Relaxed structures from a DFT study of an adatom of B on free-standing monolayer 2H-MoTe2

They can include metastable forms and reference structures, such as a clean host or a free molecule. Learned potentials proposed many of the starting structures, and made any amorphous part.

A slab (BMo36Te72, charge -1), relaxed in r2SCAN+rVV10:
109
Lattice="21.2375 0 0 -10.6187 18.3922 0 0 0 20" pbc="T T F"
Te -0.069 2.062 7.852
Te 7.07 2.043 8.041
Te 10.62 2.041 8.043
Te 5.314 5.11 8.035
Te 12.39 5.105 8.047
Te 15.927 5.106 8.039
Te 0.008 8.145 8.047
Te 3.534 8.18 8.033
Te 10.615 8.172 8.039
Te -5.311 11.242 8.046
Te 5.306 11.248 8.04
Te 12.387 11.239 8.047
Te -0.001 14.306 8.045
Te 7.085 14.314 8.049
Te 10.617 14.305 8.046
Te -8.845 17.35 7.991
Te 1.774 17.372 8.05
Te 5.324 17.383 8.048
Te 14.173 2.044 8.067
Te 3.483 2.075 8.13
Te 17.724 2.053 8.091
Te -1.762 5.058 8.115
Te 8.845 5.103 8.055
Te -3.528 8.161 8.061
Te 7.067 8.179 8.055
Te 14.161 8.171 8.054
Te -1.77 11.233 8.055
Te 1.769 11.231 8.06
Te 8.845 11.244 8.055
Te -7.098 14.319 8.07
Te -3.551 14.313 8.051
Te 3.548 14.316 8.059
Te -5.342 17.398 8.066
Te -1.776 17.372 8.055
Te 8.858 17.38 8.074
Te 1.782 5.002 8.183
Mo 0.089 0.153 9.685
Mo 7.075 0.013 9.845
Mo 10.624 0.003 9.841
Mo 8.85 3.045 9.841
Mo 12.383 3.064 9.842
Mo 7.071 6.131 9.842
Mo 10.624 6.135 9.837
Mo 14.163 6.119 9.843
Mo -5.304 9.202 9.842
Mo -1.749 9.185 9.848
Mo 1.765 9.176 9.848
Mo 5.288 9.218 9.842
Mo 8.851 9.193 9.838
Mo 12.38 9.193 9.838
Mo -3.546 12.263 9.842
Mo -0.003 12.268 9.842
Mo 3.548 12.264 9.842
Mo 7.065 12.268 9.843
Mo 10.624 12.265 9.846
Mo 14.155 12.253 9.844
Mo -5.313 15.341 9.849
Mo -1.771 15.322 9.842
Mo 1.763 15.33 9.843
Mo 3.548 18.379 9.849
Mo 17.665 0.035 9.864
Mo 1.499 2.836 9.905
Mo -1.674 2.972 9.904
Mo 5.369 3.112 9.857
Mo 15.931 3.099 9.861
Mo -0.016 6.147 9.872
Mo 17.659 6.118 9.856
Mo 3.622 6.184 9.853
Mo 5.324 15.346 9.851
Mo 8.87 15.274 9.852
Mo 12.342 15.326 9.856
Mo -7.134 18.382 9.857
Te 10.619 2.041 11.638
Te 14.156 2.045 11.634
Te 3.514 2.072 11.627
Te -1.784 5.111 11.641
Te 1.804 5.056 11.582
Te 8.849 5.105 11.623
Te 12.384 5.108 11.634
Te -3.536 8.176 11.635
Te 7.071 8.181 11.625
Te 10.614 8.171 11.635
Te 14.157 8.174 11.626
Te -5.31 11.24 11.638
Te -1.77 11.239 11.632
Te 1.769 11.238 11.627
Te 5.306 11.246 11.643
Te 8.844 11.236 11.628
Te 12.387 11.23 11.636
Te -7.087 14.305 11.629
Te -3.544 14.309 11.638
Te -0.002 14.306 11.639
Te 3.541 14.311 11.632
Te 7.075 14.298 11.647
Te -5.321 17.392 11.633
Te -1.771 17.37 11.63
Te 1.766 17.37 11.638
Te 7.086 2.043 11.653
Te 17.693 2.056 11.669
Te 5.326 5.121 11.665
Te 15.913 5.118 11.667
Te 0.007 8.171 11.667
Te 3.541 8.192 11.662
Te 10.617 14.282 11.665
Te 8.803 17.342 11.703
Te 5.299 17.373 11.66
B 0.029 0.172 11.79
Te -8.779 17.332 11.806
Te -0.066 2.276 12.148

A slab (BMo36Te72, charge -1, net moment 2 μB), relaxed in r2SCAN+rVV10:
109
Lattice="21.2375 0 0 -10.6187 18.3922 0 0 0 20" pbc="T T F"
Te -0.008 2.131 8.068
Te 8.84 5.108 8.149
Te 12.383 5.108 8.147
Te -3.544 8.179 8.148
Te 3.53 8.178 8.15
Te 10.612 8.175 8.147
Te -5.311 11.239 8.148
Te 5.298 11.239 8.147
Te 12.383 11.242 8.15
Te -8.784 17.327 8.07
Te 8.769 17.328 8.067
Te -1.774 17.366 8.15
Te 1.76 17.367 8.148
Te 3.528 2.041 8.163
Te 7.07 2.041 8.152
Te 10.611 2.04 8.151
Te 14.154 2.042 8.151
Te 17.695 2.043 8.158
Te -1.781 5.116 8.155
Te 1.767 5.114 8.155
Te 5.299 5.107 8.152
Te 15.924 5.109 8.15
Te -0.006 8.173 8.154
Te 7.069 8.175 8.151
Te 14.155 8.176 8.151
Te -1.775 11.24 8.152
Te 1.762 11.24 8.151
Te 8.842 11.241 8.15
Te -7.082 14.298 8.154
Te -3.547 14.306 8.154
Te -0.007 14.304 8.15
Te 3.534 14.306 8.153
Te 7.071 14.297 8.151
Te 10.613 14.308 8.157
Te -5.309 17.372 8.155
Te 5.295 17.373 8.151
Mo 21.228 0.002 9.629
Mo 3.547 0.003 9.948
Mo 17.676 0.005 9.943
Mo 1.772 3.076 9.948
Mo 5.305 3.066 9.947
Mo 8.842 3.065 9.943
Mo 12.381 3.066 9.942
Mo 15.919 3.068 9.945
Mo 19.449 3.076 9.947
Mo 3.537 6.142 9.946
Mo 7.072 6.13 9.943
Mo 10.612 6.131 9.94
Mo 14.151 6.13 9.941
Mo 17.687 6.144 9.945
Mo -5.311 9.199 9.943
Mo -1.776 9.198 9.946
Mo 1.762 9.199 9.946
Mo 5.298 9.199 9.944
Mo 8.843 9.195 9.941
Mo 12.381 9.195 9.941
Mo -3.544 12.26 9.946
Mo -0.006 12.262 9.945
Mo 3.531 12.26 9.945
Mo 7.063 12.252 9.943
Mo 10.613 12.258 9.944
Mo 14.161 12.251 9.944
Mo -5.313 15.326 9.95
Mo -1.774 15.325 9.946
Mo 1.761 15.326 9.945
Mo 5.302 15.327 9.946
Mo 8.84 15.31 9.943
Mo 12.385 15.309 9.946
Mo -3.534 18.389 9.946
Mo -0.006 18.387 9.944
Mo 3.521 18.389 9.943
Mo -0.006 6.134 9.95
Te 3.53 2.042 11.741
Te 7.074 2.044 11.739
Te 10.612 2.042 11.734
Te 14.15 2.044 11.736
Te 17.692 2.042 11.739
Te -1.786 5.12 11.739
Te 1.771 5.12 11.741
Te 5.304 5.11 11.739
Te 8.843 5.109 11.734
Te 12.381 5.109 11.734
Te 15.919 5.11 11.738
Te -3.546 8.18 11.742
Te -0.006 8.177 11.742
Te 3.532 8.18 11.741
Te 7.072 8.175 11.734
Te 10.612 8.174 11.734
Te 14.153 8.175 11.733
Te -5.311 11.237 11.741
Te -1.775 11.241 11.739
Te 1.763 11.241 11.74
Te 5.299 11.238 11.741
Te 8.842 11.237 11.735
Te 12.382 11.237 11.737
Te -7.08 14.291 11.739
Te -3.545 14.304 11.741
Te -0.006 14.304 11.74
Te 3.533 14.305 11.738
Te 7.069 14.293 11.737
Te 10.611 14.305 11.739
Te -5.303 17.371 11.741
Te -1.772 17.367 11.741
Te 1.76 17.367 11.74
Te 5.291 17.373 11.737
B 21.233 0.002 11.765
Te -0.008 2.177 11.933
Te -8.741 17.301 11.932
Te 8.73 17.305 11.925

A slab (BMo36Te72, charge -1), relaxed in HSE06:
109
Lattice="21.0747 0 0 -10.5374 18.2512 0 0 0 20" pbc="T T F"
Te -0.086 2.038 7.858
Te 7.025 2.029 8.041
Te 10.542 2.024 8.048
Te 5.287 5.077 8.041
Te 15.803 5.068 8.043
Te 3.511 8.118 8.04
Te 10.536 8.112 8.044
Te 5.267 11.164 8.046
Te -8.78 17.22 7.998
Te 14.063 2.027 8.078
Te 17.58 2.036 8.097
Te -1.748 5.019 8.123
Te 8.784 5.065 8.067
Te 12.297 5.067 8.052
Te -3.498 8.098 8.07
Te 0.011 8.08 8.052
Te 7.017 8.123 8.062
Te 14.055 8.11 8.063
Te -1.755 11.147 8.065
Te 1.756 11.142 8.071
Te -5.269 11.158 8.052
Te 8.781 11.162 8.067
Te 12.295 11.153 8.052
Te -7.045 14.214 8.086
Te -3.524 14.204 8.059
Te -0.002 14.197 8.052
Te 3.522 14.207 8.072
Te 7.031 14.204 8.054
Te 10.539 14.197 8.055
Te -1.766 17.242 8.07
Te 1.76 17.238 8.056
Te 5.28 17.248 8.052
Te 8.792 17.249 8.1
Te -5.306 17.268 8.076
Te 3.457 2.074 8.163
Te 1.775 4.949 8.209
Mo 0.106 0.162 9.701
Mo 7.014 0.023 9.847
Mo 10.548 0.006 9.842
Mo 8.788 3.015 9.842
Mo 12.286 3.042 9.842
Mo 7.022 6.092 9.842
Mo 10.551 6.092 9.837
Mo 14.056 6.072 9.842
Mo -5.26 9.135 9.841
Mo -1.729 9.114 9.849
Mo 1.752 9.099 9.849
Mo 8.789 9.124 9.838
Mo 12.286 9.125 9.838
Mo 5.252 9.154 9.842
Mo -3.521 12.17 9.843
Mo -0.002 12.177 9.843
Mo 3.524 12.167 9.843
Mo 7.008 12.178 9.844
Mo 10.553 12.174 9.846
Mo 14.048 12.156 9.845
Mo -1.758 15.201 9.843
Mo 1.746 15.215 9.844
Mo 3.519 18.233 9.85
Mo 17.51 0.042 9.866
Mo 1.456 2.782 9.911
Mo -1.687 2.95 9.907
Mo 5.362 3.102 9.859
Mo 15.809 3.078 9.861
Mo -0.02 6.103 9.874
Mo 3.615 6.141 9.854
Mo 17.522 6.067 9.856
Mo 8.802 15.141 9.855
Mo -5.268 15.226 9.852
Mo 5.29 15.232 9.853
Mo 12.241 15.212 9.863
Mo -7.081 18.236 9.864
Te 10.541 2.026 11.634
Te 14.045 2.029 11.623
Te 3.493 2.073 11.604
Te 1.799 5.005 11.561
Te -1.773 5.074 11.634
Te 8.789 5.068 11.612
Te 12.292 5.07 11.627
Te -3.507 8.113 11.625
Te 7.022 8.125 11.618
Te 10.536 8.111 11.629
Te 14.051 8.113 11.617
Te 1.757 11.148 11.619
Te 12.296 11.143 11.632
Te -5.268 11.154 11.633
Te -1.755 11.153 11.624
Te 5.266 11.161 11.639
Te 8.779 11.153 11.617
Te -7.032 14.195 11.62
Te -3.516 14.2 11.634
Te -0.002 14.197 11.635
Te 3.515 14.202 11.622
Te 7.02 14.186 11.646
Te -1.76 17.24 11.618
Te 1.752 17.236 11.634
Te -5.28 17.262 11.631
Te 7.042 2.029 11.657
Te 17.544 2.041 11.665
Te 5.3 5.089 11.661
Te 15.789 5.08 11.662
Te 0.01 8.107 11.664
Te 3.519 8.13 11.656
Te 10.537 14.169 11.663
Te 5.254 17.239 11.66
Te 8.731 17.205 11.679
B 0.039 0.164 11.791
Te -8.7 17.192 11.819
Te -0.083 2.259 12.142

A slab (BMo36Te72, charge -2, net moment 1 μB), relaxed in r2SCAN+rVV10:
109
Lattice="21.2375 0 0 -10.6187 18.3922 0 0 0 20" pbc="T T F"
Te 0.004 2.006 7.776
Te 8.791 17.337 7.916
Te 7.092 2.032 7.994
Te 10.619 2.03 8.01
Te 14.142 2.025 7.985
Te 5.329 5.109 8.005
Te 8.852 5.096 8.017
Te 12.395 5.092 8.021
Te 15.934 5.096 8.027
Te 0.002 8.119 8.023
Te -3.524 8.185 7.994
Te 3.535 8.193 7.988
Te 7.073 8.181 8.019
Te 10.625 8.167 8.004
Te 14.176 8.169 8.025
Te -5.304 11.243 8.006
Te -1.767 11.224 8.027
Te 1.765 11.226 8.028
Te 8.848 11.24 8.002
Te 12.393 11.241 8.012
Te 5.307 11.253 8.002
Te -7.079 14.311 8.006
Te -3.546 14.31 8.015
Te -0.005 14.301 8.008
Te 3.536 14.31 8.009
Te 7.079 14.319 8.026
Te 10.611 14.306 7.994
Te -8.819 17.361 7.963
Te -5.321 17.394 8.008
Te -1.778 17.367 8.019
Te 1.768 17.363 8.022
Te 5.317 17.393 8.026
Te 3.495 2.103 8.104
Te 17.754 2.085 8.132
Te 1.802 5.011 8.145
Te -1.78 4.996 8.152
Mo 21.164 0.061 9.581
Mo 3.547 0.019 9.806
Mo 7.073 0.006 9.81
Mo 14.147 0.014 9.812
Mo 8.853 3.037 9.806
Mo 12.387 3.031 9.809
Mo 5.408 3.091 9.819
Mo 15.814 3.055 9.827
Mo 0.009 6.127 9.847
Mo 7.088 6.132 9.803
Mo 10.622 6.127 9.801
Mo 14.158 6.122 9.81
Mo 3.636 6.213 9.817
Mo 17.637 6.21 9.826
Mo -5.28 9.214 9.808
Mo -1.759 9.174 9.817
Mo 1.767 9.172 9.814
Mo 5.289 9.223 9.802
Mo 8.86 9.2 9.796
Mo 12.388 9.195 9.799
Mo -7.069 12.267 9.799
Mo -3.547 12.264 9.805
Mo -0.004 12.269 9.807
Mo 3.545 12.27 9.804
Mo 7.08 12.259 9.798
Mo 10.611 12.269 9.796
Mo -5.316 15.345 9.803
Mo -1.769 15.32 9.806
Mo 1.763 15.312 9.807
Mo 5.292 15.337 9.808
Mo 8.878 15.336 9.802
Mo 12.359 15.293 9.787
Mo -0.006 18.385 9.808
Mo 7.107 18.358 9.819
Mo -1.461 2.847 9.89
Mo 1.501 2.863 9.882
Te 7.105 2.031 11.629
Te 10.616 2.031 11.604
Te 14.124 2.022 11.647
Te 3.535 2.086 11.575
Te 17.717 2.071 11.571
Te -1.805 5.063 11.57
Te 1.837 5.071 11.557
Te 5.343 5.118 11.622
Te 8.855 5.101 11.589
Te 12.386 5.096 11.591
Te 15.917 5.106 11.615
Te -3.534 8.204 11.64
Te 0.006 8.152 11.631
Te 3.548 8.207 11.633
Te 7.079 8.185 11.58
Te 10.622 8.17 11.592
Te 14.168 8.176 11.586
Te -5.31 11.249 11.602
Te -1.769 11.235 11.593
Te 1.769 11.235 11.588
Te 8.851 11.238 11.59
Te 12.389 11.241 11.583
Te 5.312 11.253 11.598
Te -7.087 14.313 11.586
Te -3.549 14.311 11.595
Te -0.005 14.302 11.606
Te 3.535 14.306 11.604
Te 7.08 14.308 11.579
Te 10.617 14.295 11.602
Te -8.856 17.372 11.598
Te -5.32 17.385 11.605
Te -1.777 17.364 11.597
Te 1.763 17.359 11.596
Te 5.302 17.381 11.6
B -0.111 0.223 11.675
Te 8.745 17.314 11.777
Te 0.02 2.277 12.224

A slab (BMo36Te72, charge -2, net moment 1 μB), relaxed in r2SCAN+rVV10:
109
Lattice="21.2375 0 0 -10.6187 18.3922 0 0 0 20" pbc="T T F"
Te -0.124 2.32 7.97
Te -8.671 17.125 7.97
Te 7.045 2.012 8.132
Te 5.265 5.096 8.132
Te -1.821 5.215 8.15
Te 1.746 5.232 8.077
Te -7.012 14.208 8.15
Te -5.215 17.288 8.077
Te 3.415 1.971 8.199
Te 10.611 2.032 8.159
Te 14.156 2.025 8.206
Te 17.679 2.007 8.239
Te 8.825 5.095 8.161
Te 12.378 5.098 8.178
Te 15.917 5.105 8.2
Te -3.557 8.199 8.182
Te -0.016 8.227 8.166
Te 3.533 8.215 8.153
Te 7.065 8.174 8.159
Te 10.604 8.171 8.178
Te 14.145 8.167 8.191
Te -5.297 11.212 8.182
Te -1.758 11.247 8.171
Te 8.832 11.248 8.206
Te 12.38 11.232 8.2
Te 1.777 11.266 8.164
Te 5.311 11.262 8.173
Te -3.501 14.265 8.166
Te 0.027 14.299 8.164
Te 3.573 14.325 8.217
Te 7.1 14.343 8.213
Te 10.578 14.308 8.239
Te -1.737 17.345 8.153
Te 1.79 17.361 8.173
Te 5.353 17.369 8.213
Te 9.154 17.546 8.576
Mo 0.845 0.488 9.651
Mo 5.268 3.041 9.903
Mo 8.815 3.035 9.936
Mo 1.638 3.258 9.88
Mo 7.036 6.117 9.936
Mo -0.007 6.187 9.946
Mo 3.507 6.163 9.927
Mo -5.264 15.293 9.946
Mo -6.978 18.182 9.88
Mo -3.528 18.348 9.927
Mo 12.36 3.054 9.97
Mo 15.903 3.075 9.999
Mo -1.849 3.22 9.96
Mo 10.597 6.118 9.959
Mo 14.138 6.126 9.98
Mo -3.558 6.18 9.986
Mo -1.78 9.223 9.973
Mo 1.765 9.231 9.956
Mo 5.304 9.208 9.955
Mo 8.825 9.178 9.97
Mo 12.374 9.181 9.98
Mo 15.921 9.192 9.985
Mo -7.045 12.221 9.986
Mo -3.521 12.239 9.973
Mo 10.614 12.236 9.999
Mo 0.011 12.268 9.968
Mo 3.537 12.254 9.977
Mo 7.044 12.27 9.994
Mo -8.754 15.18 9.96
Mo -1.742 15.305 9.956
Mo 1.762 15.328 9.977
Mo 5.334 15.341 10.026
Mo 0.007 18.382 9.955
Mo 3.529 18.358 9.994
Mo 8.8 15.252 10.091
Mo 6.991 18.387 10.091
B 10.484 18.314 11.331
Te 3.416 1.972 11.572
Te 7.017 2.019 11.708
Te 10.579 2.034 11.746
Te 5.257 5.068 11.708
Te 8.803 5.083 11.724
Te 7.051 8.145 11.746
Te 3.532 8.183 11.736
Te -1.766 17.36 11.736
Te 14.129 2.036 11.77
Te 17.692 2.093 11.793
Te -0.061 2.183 11.783
Te 12.358 5.097 11.761
Te 15.91 5.125 11.778
Te -1.781 5.204 11.786
Te 1.76 5.176 11.758
Te -3.545 8.203 11.783
Te 0.001 8.208 11.752
Te 10.593 8.154 11.761
Te 14.142 8.165 11.774
Te -5.287 11.221 11.783
Te -1.754 11.249 11.772
Te 1.768 11.246 11.77
Te 5.291 11.221 11.774
Te 8.828 11.218 11.77
Te 12.393 11.216 11.778
Te -7.002 14.247 11.786
Te -3.51 14.289 11.752
Te 0.005 14.301 11.77
Te 3.529 14.299 11.771
Te 10.658 14.276 11.793
Te -8.758 17.248 11.783
Te -5.256 17.329 11.758
Te 1.744 17.364 11.774
Te 7.033 14.247 11.861
Te 5.236 17.36 11.861
Te 8.695 17.281 12.03

A slab (BMo36Te72, charge -2, net moment 3 μB), relaxed in r2SCAN+rVV10:
109
Lattice="21.2375 0 0 -10.6187 18.3922 0 0 0 20" pbc="T T F"
Te 0.002 2.124 8.075
Te 10.618 8.175 8.15
Te -8.786 17.335 8.082
Te 8.774 17.326 8.069
Te 3.536 2.041 8.16
Te 7.076 2.041 8.155
Te 10.619 2.041 8.154
Te 14.161 2.041 8.154
Te 17.702 2.04 8.16
Te -1.775 5.111 8.157
Te 1.774 5.112 8.156
Te 5.306 5.107 8.154
Te 8.848 5.108 8.15
Te 12.389 5.108 8.15
Te 15.931 5.105 8.155
Te -3.539 8.177 8.152
Te -0.001 8.171 8.159
Te 3.537 8.177 8.152
Te 7.076 8.175 8.154
Te 14.16 8.174 8.154
Te -5.308 11.239 8.152
Te -1.771 11.24 8.156
Te 1.768 11.239 8.156
Te 5.305 11.238 8.151
Te 8.848 11.242 8.153
Te 12.387 11.243 8.156
Te -7.081 14.3 8.156
Te -3.544 14.307 8.16
Te -0.001 14.304 8.156
Te 3.54 14.305 8.158
Te 7.077 14.298 8.158
Te 10.617 14.309 8.159
Te -5.307 17.373 8.156
Te -1.769 17.368 8.152
Te 1.766 17.367 8.152
Te 5.303 17.371 8.158
Mo 21.222 0.001 9.643
Mo 3.554 0.01 9.948
Mo 17.687 0.004 9.947
Mo 1.785 3.074 9.948
Mo 5.309 3.066 9.946
Mo 8.849 3.066 9.942
Mo 12.389 3.066 9.942
Mo 15.929 3.063 9.946
Mo 19.456 3.071 9.947
Mo -3.543 6.14 9.945
Mo 0 6.129 9.95
Mo 3.541 6.14 9.945
Mo 7.079 6.129 9.942
Mo 10.618 6.13 9.94
Mo 14.157 6.128 9.942
Mo -5.307 9.198 9.944
Mo -1.772 9.196 9.946
Mo 1.771 9.196 9.946
Mo 5.304 9.198 9.944
Mo 8.85 9.196 9.942
Mo 12.386 9.195 9.942
Mo -7.072 12.255 9.945
Mo -3.542 12.259 9.946
Mo -0.001 12.261 9.946
Mo 3.539 12.259 9.946
Mo 7.071 12.251 9.944
Mo 10.615 12.263 9.946
Mo -5.314 15.329 9.95
Mo -1.769 15.328 9.946
Mo 1.767 15.327 9.946
Mo 5.307 15.325 9.949
Mo 8.849 15.312 9.947
Mo 12.385 15.31 9.947
Mo -3.532 18.388 9.945
Mo -0.001 18.388 9.945
Mo 3.527 18.389 9.945
Te 3.54 2.044 11.742
Te 7.08 2.044 11.735
Te 10.618 2.043 11.732
Te 14.157 2.044 11.736
Te 17.699 2.041 11.741
Te -1.778 5.116 11.737
Te 1.778 5.118 11.739
Te 5.311 5.11 11.735
Te 8.849 5.109 11.732
Te 12.387 5.109 11.732
Te 15.926 5.108 11.735
Te -3.541 8.178 11.739
Te -0.001 8.174 11.738
Te 3.54 8.178 11.739
Te 7.078 8.174 11.73
Te 10.618 8.173 11.732
Te 14.158 8.174 11.731
Te -5.308 11.237 11.739
Te -1.771 11.24 11.737
Te 1.768 11.239 11.737
Te 5.305 11.236 11.739
Te 8.848 11.237 11.736
Te 12.386 11.238 11.733
Te -7.078 14.294 11.738
Te -3.542 14.305 11.737
Te -0.001 14.304 11.737
Te 3.538 14.304 11.738
Te 7.074 14.291 11.736
Te 10.617 14.305 11.742
Te -5.299 17.373 11.74
Te -1.768 17.369 11.739
Te 1.764 17.368 11.739
Te 5.296 17.372 11.737
B 21.233 0 11.782
Te 0.002 2.176 11.929
Te -8.737 17.305 11.928
Te 8.733 17.301 11.931

A slab (BMo36Te72, charge -2, net moment 1 μB), relaxed in HSE06:
109
Lattice="21.0747 0 0 -10.5374 18.2512 0 0 0 20" pbc="T T F"
Te -0.012 2.121 8.072
Te -8.696 17.196 8.073
Te 8.714 17.19 8.085
Te 3.507 2.027 8.18
Te 7.027 2.026 8.162
Te 10.538 2.026 8.165
Te 14.052 2.028 8.165
Te 17.564 2.025 8.179
Te -1.765 5.084 8.166
Te 1.76 5.075 8.167
Te 5.268 5.068 8.163
Te 8.781 5.069 8.162
Te 12.295 5.071 8.161
Te 15.806 5.073 8.163
Te -3.513 8.119 8.162
Te -0.001 8.111 8.17
Te 3.511 8.114 8.163
Te 7.023 8.113 8.165
Te 10.537 8.114 8.162
Te 14.052 8.114 8.166
Te -5.266 11.155 8.165
Te -1.755 11.155 8.168
Te 1.757 11.155 8.167
Te 5.265 11.151 8.162
Te 8.78 11.154 8.164
Te 12.293 11.156 8.166
Te -7.023 14.19 8.17
Te -3.512 14.197 8.171
Te 0.001 14.196 8.168
Te 3.516 14.197 8.172
Te 7.02 14.184 8.166
Te 10.54 14.199 8.18
Te -5.252 17.236 8.166
Te -1.75 17.235 8.163
Te 1.757 17.236 8.164
Te 5.265 17.24 8.168
Mo 0.014 0.008 9.641
Mo 7.043 0.002 9.95
Mo 14.042 0 9.95
Mo 5.279 3.044 9.949
Mo 8.781 3.042 9.945
Mo 12.293 3.045 9.946
Mo 15.8 3.051 9.95
Mo -3.523 6.1 9.949
Mo 3.518 6.092 9.948
Mo 7.026 6.083 9.945
Mo 10.538 6.085 9.944
Mo 14.049 6.084 9.946
Mo -5.265 9.129 9.949
Mo 1.758 9.128 9.95
Mo 5.266 9.128 9.948
Mo 8.782 9.126 9.946
Mo 12.293 9.126 9.947
Mo 0.001 18.248 9.948
Mo 3.542 -0.001 9.95
Mo 17.549 0.001 9.954
Mo 1.755 3.052 9.95
Mo 19.301 3.067 9.951
Mo 0.001 6.085 9.953
Mo -1.759 9.127 9.95
Mo -7.019 12.16 9.951
Mo -3.512 12.166 9.951
Mo 0.001 12.168 9.951
Mo 3.515 12.164 9.95
Mo 7.018 12.153 9.95
Mo 10.535 12.16 9.951
Mo -8.775 15.2 9.954
Mo -5.267 15.208 9.955
Mo -1.753 15.212 9.951
Mo 1.756 15.211 9.951
Mo 5.271 15.212 9.955
Mo 8.771 15.181 9.953
Te 3.513 2.027 11.726
Te 7.03 2.03 11.734
Te 10.538 2.029 11.728
Te 14.047 2.032 11.732
Te 17.56 2.032 11.731
Te -1.769 5.09 11.737
Te 1.765 5.08 11.734
Te 5.273 5.07 11.732
Te 8.782 5.07 11.727
Te 12.293 5.072 11.728
Te 15.801 5.075 11.734
Te -3.514 8.119 11.737
Te 0 8.114 11.734
Te 3.513 8.114 11.734
Te 7.025 8.111 11.727
Te 10.537 8.111 11.729
Te 14.05 8.112 11.728
Te 5.265 11.148 11.737
Te 8.78 11.148 11.735
Te -5.266 11.152 11.736
Te -1.755 11.154 11.733
Te 1.757 11.154 11.733
Te 12.293 11.15 11.734
Te -7.019 14.183 11.737
Te -3.51 14.195 11.736
Te 0.001 14.196 11.734
Te 3.513 14.195 11.734
Te 7.016 14.176 11.739
Te 10.538 14.194 11.732
Te -5.246 17.239 11.738
Te -1.749 17.237 11.737
Te 1.755 17.237 11.735
Te 5.256 17.241 11.738
B -0.001 0.003 11.768
Te -0.013 2.169 11.928
Te -8.656 17.177 11.926
Te 8.666 17.159 11.928

A slab (BMo36Te72, net moment 1 μB), relaxed in HSE06:
109
Lattice="21.0747 0 0 -10.5374 18.2512 0 0 0 20" pbc="T T F"
Te 5.138 17.162 8.106
Te 3.551 2.03 8.215
Te 7.044 2.031 8.21
Te 10.538 2.026 8.205
Te 14.049 2 8.224
Te 0.081 2.074 8.201
Te -1.735 5.114 8.16
Te 1.777 5.102 8.214
Te 5.287 5.08 8.211
Te 8.795 5.076 8.212
Te 12.307 5.062 8.219
Te 15.823 5.06 8.207
Te -3.512 8.109 8.22
Te 0.007 8.126 8.207
Te 3.525 8.127 8.209
Te 7.037 8.121 8.212
Te 10.543 8.115 8.209
Te 14.051 8.108 8.212
Te 1.743 11.148 8.208
Te -5.274 11.151 8.207
Te -1.767 11.151 8.209
Te 5.267 11.155 8.206
Te 8.781 11.169 8.22
Te 12.29 11.157 8.213
Te -7.028 14.197 8.222
Te -3.52 14.188 8.209
Te -0.025 14.181 8.203
Te 3.474 14.165 8.218
Te 7.001 14.209 8.225
Te 10.537 14.215 8.209
Te -8.732 17.233 8.161
Te -5.253 17.236 8.208
Te -1.768 17.229 8.209
Te 1.71 17.219 8.217
Te 17.578 1.996 8.272
Te 8.761 17.267 8.273
Mo 0.144 0.011 9.999
Mo 7.03 0.002 9.999
Mo 10.509 0.003 9.999
B 19.112 0.894 9.998
Mo 5.299 3.05 9.998
Mo 8.796 3.045 9.999
Mo 12.291 3.024 9.999
Mo 15.8 3.043 9.999
Mo 1.813 3.075 9.998
Mo -1.674 3.161 9.998
Mo -3.489 6.067 9.998
Mo -0.002 6.106 9.997
Mo 3.534 6.106 9.998
Mo 7.04 6.092 9.998
Mo 10.549 6.09 9.999
Mo 14.072 6.079 9.999
Mo -1.751 9.129 9.998
Mo 1.76 9.129 9.998
Mo 5.279 9.137 9.999
Mo 8.792 9.132 9.999
Mo 12.293 9.126 9.999
Mo 15.8 9.129 9.998
Mo 3.5 12.141 9.999
Mo -3.522 12.162 9.998
Mo -0.014 12.163 9.999
Mo 7.007 12.175 10
Mo 10.544 12.189 10
Mo 14.049 12.161 9.999
Mo -8.785 15.239 9.999
Mo -5.263 15.212 9.999
Mo -1.767 15.199 9.999
Mo 1.714 15.185 10
Mo 5.21 15.218 10
Mo 8.779 15.204 10
Mo 6.746 18.091 10
Mo -7.007 18.238 9.998
Mo 3.49 18.196 10
Te 17.58 1.998 11.726
Te 8.763 17.269 11.727
Te 3.551 2.03 11.781
Te 7.043 2.032 11.787
Te 10.537 2.026 11.793
Te 14.049 2.001 11.775
Te 0.081 2.076 11.795
Te -1.734 5.115 11.835
Te 1.777 5.102 11.781
Te 5.286 5.08 11.785
Te 8.794 5.076 11.785
Te 12.307 5.062 11.779
Te 15.824 5.061 11.789
Te -3.512 8.108 11.775
Te 0.006 8.125 11.788
Te 3.525 8.126 11.787
Te 7.036 8.12 11.785
Te 10.543 8.115 11.789
Te 14.051 8.108 11.785
Te 1.742 11.147 11.789
Te -5.274 11.151 11.79
Te -1.767 11.15 11.788
Te 5.267 11.154 11.793
Te 8.781 11.169 11.779
Te 12.291 11.157 11.786
Te -7.028 14.197 11.776
Te -3.52 14.188 11.788
Te -0.026 14.18 11.796
Te 3.473 14.165 11.782
Te 7 14.209 11.776
Te 10.538 14.215 11.791
Te -8.732 17.234 11.836
Te -5.254 17.236 11.789
Te -1.769 17.229 11.79
Te 1.71 17.219 11.782
Te 5.138 17.162 11.894
